DFT results

When Fe8 Hf3 Mn1(01-18) surface [R3m, rhombohedral] is calculated with r²SCAN, the E_surf is 2.56 J/m^2.
We ran HSE06 on ordered Hf0.5Zr0.5O2 [P-4m2, tetragonal] (carriers: electrons) and found that its HSE06 conduction-band effective mass in the light-mass direction is 0.72 m_e, its me* (HSE06, heaviest direction) is 2.42 m_e, its assured electron DOS mass mde calculated with the HSE06 hybrid functional is 1.02 m_e, its HSE06 Fermi surface complexity factor for electrons is 1.1, its assured Fermi surface complexity factor for electrons from HSE06 is 1.1 and its minimum vertical separation between the two lowest conduction bands near the CBM (HSE06) is 0.22 eV.
When La6Ir3Ag [Cm] is calculated with r²SCAN, the bulk modulus is 34 GPa.
We ran r²SCAN+rVV10 on the (001) surface of CNSOF5 [Pnma] and found that its E_surf is 0.09 J/m^2.
We ran r²SCAN on a neutral missing oxygen atom in nickel pyrovanadate (Ni2V2O7) [P21/c, monoclinic] and found that its vacancy-induced Δμ_tot is 2 Bohr magnetons.
When Cu2 Te2 Y7 [Imm2, orthorhombic] is calculated with r²SCAN+rVV10, the bulk modulus is 62 GPa.
When B1 Rh6 Ti2 [Fm-3m, cubic] is calculated with r²SCAN, the modulus of rigidity (G) is 122 GPa and the tensile modulus is 314 GPa.
When wolframite-type zinc tungstate is calculated with r²SCAN, the separation between the self-trapped electron level and the bottom of the conduction band is 0.68 eV, the energy gain on self-trapping of an excess electron is 0.10 eV and the energy level below the CBM of an electron self-trapped on W is 0.68 eV.
When Ga16 S31 Sr8 [P1, triclinic] is calculated with r²SCAN, the calculated bandgap is 2.28 eV.
When Ge2 Pt5 [C2/c, monoclinic] is calculated with r²SCAN, the heat of formation is -0.36 eV atom⁻¹.
When an interstitial fluorine atom in wurtzite silicon carbide is calculated with r²SCAN, against HSE06's band edges, the donor depth below Ec is 2.35 eV, the acceptor ionization energy is 0.82 eV and the distance of the deepest charge transition level from the closer band edge is 0.82 eV.
When Al4 Co1 Lu2 Si2 [I4/mmm, tetragonal] is calculated with r²SCAN, the heat of formation is -0.60 eV atom⁻¹.
We ran HSE06 on Al2 Ca1 H8 [P21/c, monoclinic] and found that its heat of formation is -0.20 eV atom⁻¹.
We ran r²SCAN on Ga1 Ni2 Ti2 [P42/mnm, tetragonal] and found that its density is 6.89 g/cm^3, its decomposition energy ΔEd (compound minus competing phases) is -7 meV atom⁻¹, its cohesive energy is 4.82 eV atom⁻¹ and its total DOS at the Fermi energy is 0.68 per eV per atom.
We ran r²SCAN+rVV10 on AgSn4Se8 [R-3m] and found that its bulk modulus is 40 GPa.
We ran r²SCAN on Hf5TaN6 [C2/m] and found that its magnetization M is 0.00 μB per atom.
We ran HSE06 on LaPrCr2O6 [Pmc21] (remark: 4f levels left out) and found that its calculated bandgap is 4.42 eV.
We ran r²SCAN on Fe1 Hf6 Pb2 [P-62m, hexagonal] and found that its modulus of rigidity (G) is 50 GPa and its tensile modulus is 132 GPa.
When Hf4 Ir1 Rh5 [C2/m, monoclinic] is calculated with r²SCAN, the magnetization M is 0.00 μB per atom.
We ran the study of a defect (r²SCAN, against HSE06's band edges) on an interstitial neon atom in ordered Hf0.5Ti0.5O2 [P21212, orthorhombic] and found that its defect formation energy at mid-gap under the most favorable growth conditions is 3.24 eV and its interstitial formation energy at mid-gap (elemental reference) is 3.24 eV.
We ran r²SCAN+rVV10 on ordered Ba0.5Ca0.5Te2(112) surface [P4/nbm, tetragonal] (another cut) and found that its E_surf is 0.60 J/m^2.
When La12 Mg1 Ni6 [Im-3, cubic] is calculated with r²SCAN+rVV10, the heat of formation is -0.21 eV atom⁻¹.
When B16 Nb16 Ni1 Ru8 [P1, triclinic] (no spin) is calculated with r²SCAN, the V/N is 11.9 Å3/atom.
When B4 Co5 Mg2(010) surface [Fmmm, orthorhombic] is calculated with r²SCAN, the workfunction is 3.84 eV.